Simulation summary

With transition-state theory on optB88-vdW//r2SCAN+rVV10, we obtain for the reaction O-H* + Hf(NMe2)4 → O-Hf(NMe2)3* + HNMe2 (Hf(NMe2)4 = tetrakis(dimethylamido)hafnium) at a full inhibitor layer of butyltrihydroxysilane (bound by Si(nBu)(OH)3 + OH* → SiC4H11O3* + H2O; 4.2 per nm²), less one molecule per cell, on amorphous HfO2 surface bearing 6.7 OH groups per nm² (1.19 nm² cell, gas at 10 Pa) (remark: not checked against measurements; one patch of a glass that a learned potential made; the inhibitors move aside, over an unknown barrier; the reference layer relaxed to a lower form; with estimated vibrations) a log10 of the net turnover frequency in s⁻¹ at 150 °C, neglecting competing reactions of -28.2, a log10 of the net turnover frequency in s⁻¹ at 250 °C, neglecting competing reactions of -23.9 and a log10 of the net turnover frequency in s⁻¹ at 350 °C, neglecting competing reactions of -20.9.

Calculations on the reaction O-H* + Ru(EtCp)2 → O-Ru(EtCp)* + EtCpH (Ru(EtCp)2 = bis(ethylcyclopentadienyl)ruthenium) at a full inhibitor layer of 2,2,6,6-tetramethyl-3,5-heptanedione (enol) (bound by Hthd + OH* → C11H19O2* + H2O; 1.4 per nm²) on amorphous SiO2 surface bearing 4.1 OH groups per nm² (1.45 nm² cell, gas at 10 Pa) with transition-state theory on optB88-vdW//r2SCAN+rVV10 (remark: not checked against measurements; one patch of a glass that a learned potential made; the reference layer relaxed to a lower form; the slab has a lower form; with estimated vibrations) yield a log10 of the net turnover frequency in s⁻¹ at 150 °C, neglecting competing reactions of -27.4, a log10 of the net turnover frequency in s⁻¹ at 250 °C, neglecting competing reactions of -22.6 and a log10 of the net turnover frequency in s⁻¹ at 350 °C, neglecting competing reactions of -19.4.

With transition-state theory on rev-vdW-DF2//r2SCAN+rVV10, we obtain for the reaction Ru(EtCp)* + H2 → RuH(EtCp)* + H* (with that H on an atom that held the fragment) on AlN(0001), with NH2 on three in four of the top Al atoms and NH3 on the rest, carrying the product of N-H* + Ru(EtCp)(NC4H4) → N-Ru(EtCp)* + pyrrole (1.00 nm² cell, gas at 10 Pa) (remark: not checked against measurements; the polar slab has an unscreened field; the precursor's own reaction is doubtful; the product can fall back, so it assumes a further step that takes 1 s) a log10 of the net turnover frequency in s⁻¹ at 150 °C, neglecting competing reactions of -12.6, a log10 of the net turnover frequency in s⁻¹ at 250 °C, neglecting competing reactions of -12.3, a log10 of the net turnover frequency in s⁻¹ at 350 °C, neglecting competing reactions of -12.1 and a log10 of the net turnover frequency in s⁻¹ at 450 °C, neglecting competing reactions of -12.0.

Calculations on the reaction Cu(hfac)2 → Cu(hfac)* + hfac* (Cu(hfac)2 = bis(hexafluoroacetylacetonato)copper) at a full inhibitor layer of butanethiol (bound by BuSH → C4H9S* + ½ H2; 6.1 per nm²) on bare Cu(111) (1.48 nm² cell, gas at 10 Pa) with transition-state theory on rev-vdW-DF2//r2SCAN+rVV10 (remark: not checked against measurements; a surface atom is drawn up, over an unknown barrier; from a constrained structure, not a true saddle; the product can fall back, so it assumes a further step that takes 1 s; with estimated vibrations) yield a log10 of the net turnover frequency in s⁻¹ at 150 °C, neglecting competing reactions of -23.7, a log10 of the net turnover frequency in s⁻¹ at 250 °C, neglecting competing reactions of -21.8 and a log10 of the net turnover frequency in s⁻¹ at 350 °C, neglecting competing reactions of -20.5.

Calculations on the reaction C6H6N* + H2 → aniline + H* at a full inhibitor layer of aniline (bound by aniline → C6H6N* + ½ H2; 2.7 per nm²) on bare W(110) slab (1.48 nm² cell, gas at 10 Pa) with transition-state theory on r2SCAN+rVV10 (remark: this method missed its lab check on layers' densities and losses; the loss may only thin the layer) yield a log10 of the net turnover frequency in s⁻¹ at 150 °C, neglecting competing reactions of -24.5, a log10 of the net turnover frequency in s⁻¹ at 250 °C, neglecting competing reactions of -16.0, a log10 of the net turnover frequency in s⁻¹ at 350 °C, neglecting competing reactions of -10.3 and a log10 of the net turnover frequency in s⁻¹ at 450 °C, neglecting competing reactions of -6.9.

With transition-state theory on optB88-vdW//r2SCAN+rVV10, we obtain for the reaction Hf(NMe2)4 → Hf(NMe2)3* + NMe2* (Hf(NMe2)4 = tetrakis(dimethylamido)hafnium) at a full inhibitor layer of ethanol (bound by EtOH → C2H5O* + ½ H2; 7.8 per nm²) on clean c-TaN(100), distorted (1.54 nm² cell, gas at 10 Pa) (remark: not checked against measurements; a structure isn't fully relaxed; from a constrained structure, not a true saddle; its electronic state is in doubt; the final products' energy is unknown; the ideal slab's distortion is peculiar to this cell; the inhibitors move aside, over an unknown barrier; with estimated vibrations) a log10 of the net turnover frequency in s⁻¹ at 150 °C, neglecting competing reactions of -55.6, a log10 of the net turnover frequency in s⁻¹ at 250 °C, neglecting competing reactions of -46.3 and a log10 of the net turnover frequency in s⁻¹ at 350 °C, neglecting competing reactions of -40.0.

With transition-state theory on r2SCAN+rVV10, we obtain for the reaction hexyne → C6H10* (in which the surface's O-H bond parts; hexyne = 3-hexyne) on disordered RuO2 adlayer on Ru(0001) with surface OH coverage of 3.8 per nm² (model of native RuOx on Ru) (1.57 nm² cell, gas at 10 Pa) (remark: this method missed its lab check on sticking probabilities; one patch of a glass that a learned potential made; the saddle covers only part of the step) a log10 of the net turnover frequency in s⁻¹ at 150 °C, neglecting competing reactions of -0.1, a log10 of the net turnover frequency in s⁻¹ at 250 °C, neglecting competing reactions of 0.6, a log10 of the net turnover frequency in s⁻¹ at 350 °C, neglecting competing reactions of 0.4 and a log10 of the net turnover frequency in s⁻¹ at 450 °C, neglecting competing reactions of 0.2.

Calculations on the reaction Mo(C6H6)2 → Mo(C6H6)* + C6H6 on O-terminated TiN(111) with 1 ML O on the sites of the next N layer and H on 1/3 of the O atoms (0.93 nm² cell, gas at 10 Pa) with transition-state theory on r2SCAN+rVV10 (remark: this method missed its lab check on sticking probabilities; a lower path may exist; a structure isn't fully relaxed) yield a log10 of the net turnover frequency in s⁻¹ at 150 °C, neglecting competing reactions of -9.1, a log10 of the net turnover frequency in s⁻¹ at 250 °C, neglecting competing reactions of -7.2, a log10 of the net turnover frequency in s⁻¹ at 350 °C, neglecting competing reactions of -5.9 and a log10 of the net turnover frequency in s⁻¹ at 450 °C, neglecting competing reactions of -4.9.

Calculations on the reaction C5H7N2* + H2O → IMe + OH* at a full inhibitor layer of 1,3-dimethylimidazol-2-ylidene (bound by IMe → C5H7N2* + ½ H2; 3.8 per nm²) on bare Ru(0001) slab (1.57 nm² cell, gas at 10 Pa) with transition-state theory on r2SCAN+rVV10 (remark: this method missed its lab check on layers' densities and losses; may be too slow, as its settled product isn't used; the loss may only thin the layer; with estimated vibrations) yield a log10 of the net turnover frequency in s⁻¹ at 150 °C, neglecting competing reactions of -16.8, a log10 of the net turnover frequency in s⁻¹ at 250 °C, neglecting competing reactions of -12.1, a log10 of the net turnover frequency in s⁻¹ at 350 °C, neglecting competing reactions of -8.9 and a log10 of the net turnover frequency in s⁻¹ at 450 °C, neglecting competing reactions of -6.6.

With transition-state theory on r2SCAN+rVV10, we obtain for the reaction MoF6 → MoF4* + F* + F* at a full inhibitor layer of butanethiol (bound by BuSH → C4H9S* + ½ H2; 5.9 per nm²), less one molecule per cell, on bare Mo(110) slab (1.54 nm² cell, gas at 10 Pa) (remark: not checked against measurements; from a constrained structure, not a true saddle; the inhibitors move aside, over an unknown barrier; with estimated vibrations) a log10 of the net turnover frequency in s⁻¹ at 250 °C, neglecting competing reactions of 4.2, a log10 of the net turnover frequency in s⁻¹ at 400 °C, neglecting competing reactions of 4.1 and a log10 of the net turnover frequency in s⁻¹ at 550 °C, neglecting competing reactions of 4.1.

With transition-state theory on HSE06-D3(BJ)//r2SCAN+rVV10, we obtain for the reaction [C6H6N]* + Ru(tmm)(CO)3 → [C6H6N]Ru(tmm)(CO)2* + CO (Ru(tmm)(CO)3 = tricarbonyl(trimethylenemethane)ruthenium) at a full inhibitor layer of aniline (bound by aniline + OH* → C6H6N* + H2O; 2.7 per nm²), less one molecule per cell, on amorphous MoO3 with 4.1 OH per nm² (a model of molybdenum's native oxide) (1.46 nm² cell, gas at 10 Pa) (remark: not checked against measurements; a structure isn't fully relaxed; from a constrained structure, not a true saddle; one patch of a glass that a learned potential made; with estimated vibrations) a log10 of the net turnover frequency in s⁻¹ at 150 °C, neglecting competing reactions of -15.0, a log10 of the net turnover frequency in s⁻¹ at 250 °C, neglecting competing reactions of -12.3 and a log10 of the net turnover frequency in s⁻¹ at 350 °C, neglecting competing reactions of -10.3.

With transition-state theory on HSE06-D3(BJ)//r2SCAN+rVV10, we obtain for the reaction N-H* + MoCl5 → N-MoCl4* + HCl at a full inhibitor layer of butanethiol (bound by BuSH + NH2* → C4H9S* + NH3; 3.4 per nm²), less one molecule per cell, on Si(100)(2×1) saturated with one NH2/H pair per dimer (all NH2 on one side of the row) (1.18 nm² cell, gas at 10 Pa) (remark: not checked against measurements; from a constrained structure, not a true saddle; the products lie above the transition state; with estimated vibrations) a log10 of the net turnover frequency in s⁻¹ at 250 °C, neglecting competing reactions of 3.8, a log10 of the net turnover frequency in s⁻¹ at 400 °C, neglecting competing reactions of 2.7 and a log10 of the net turnover frequency in s⁻¹ at 550 °C, neglecting competing reactions of 1.8.

Calculations on the reaction HfCpCl3 → Hf(C5H5)Cl2* + Cl* (HfCpCl3 = trichloro(cyclopentadienyl)hafnium) on bare Co(0001) slab (0.84 nm² cell, gas at 10 Pa) with transition-state theory on rev-vdW-DF2//r2SCAN+rVV10 (remark: this method missed its lab check on sticking probabilities; the product can fall back, so it assumes a further step that takes 1 s) yield a log10 of the net turnover frequency in s⁻¹ at 150 °C, neglecting competing reactions of 2.6, a log10 of the net turnover frequency in s⁻¹ at 250 °C, neglecting competing reactions of 2.1, a log10 of the net turnover frequency in s⁻¹ at 350 °C, neglecting competing reactions of 0.8 and a log10 of the net turnover frequency in s⁻¹ at 450 °C, neglecting competing reactions of -1.2.

Calculations on the reaction O-H* + Ru(dmbd)(CO)3 → O-Ru(CO)3(dmbd·H)* (Ru(dmbd)(CO)3 = tricarbonyl(2,3-dimethylbutadiene)ruthenium) on hydroxylated (0001) surface of wurtzite ZnO with 5.6 bridging OH groups per nm² (1.08 nm² cell, gas at 10 Pa) with transition-state theory on r2SCAN+rVV10 (remark: this method missed its lab check on sticking probabilities; a lower path may exist; a lower, reacted state exists; the polar slab has an unscreened field; the product can fall back, so it assumes a further step that takes 1 s; with estimated vibrations) yield a log10 of the net turnover frequency in s⁻¹ at 150 °C, neglecting competing reactions of -12.3, a log10 of the net turnover frequency in s⁻¹ at 250 °C, neglecting competing reactions of -10.4, a log10 of the net turnover frequency in s⁻¹ at 350 °C, neglecting competing reactions of -10.0 and a log10 of the net turnover frequency in s⁻¹ at 450 °C, neglecting competing reactions of -10.9.

Calculations on the reaction Ru(tmm)(CO)3 → RuC7H6O3* (in which the surface's O-H bond parts; Ru(tmm)(CO)3 = tricarbonyl(trimethylenemethane)ruthenium) at a full inhibitor layer of aniline (bound by aniline + OH* → C6H6N* + H2O; 3.3 per nm²) on hexagonal La2O3(0001) surface with a hydroxyl density of 10.0 OH/nm² (1.20 nm² cell, gas at 10 Pa) with transition-state theory on ωB97M-V//r2SCAN+rVV10 (remark: not checked against measurements; includes a rearrangement of the surface; other bonds change too; the inhibitors move aside, over an unknown barrier; the slab has a lower form; the surface has many forms, and lower ones may exist; with estimated vibrations) yield a log10 of the net turnover frequency in s⁻¹ at 150 °C, neglecting competing reactions of -16.3, a log10 of the net turnover frequency in s⁻¹ at 250 °C, neglecting competing reactions of -13.4 and a log10 of the net turnover frequency in s⁻¹ at 350 °C, neglecting competing reactions of -11.7.

Calculations on the reaction MoCl5 → MoCl4* + Cl* at a full inhibitor layer of ethanol (bound by EtOH → C2H5O* + H*; 5.1 per nm²), less one molecule per cell, on bare C54-TiSi2(001) slab (1.57 nm² cell, gas at 10 Pa) with transition-state theory on optB88-vdW//r2SCAN+rVV10 (remark: not checked against measurements; from a constrained structure, not a true saddle; the inhibitors move aside, over an unknown barrier; the slab has a lower form; the top may be a constrained point on the way into the layer; with estimated vibrations) yield a log10 of the net turnover frequency in s⁻¹ at 250 °C, neglecting competing reactions of -0.6, a log10 of the net turnover frequency in s⁻¹ at 400 °C, neglecting competing reactions of 2.5 and a log10 of the net turnover frequency in s⁻¹ at 550 °C, neglecting competing reactions of 2.8.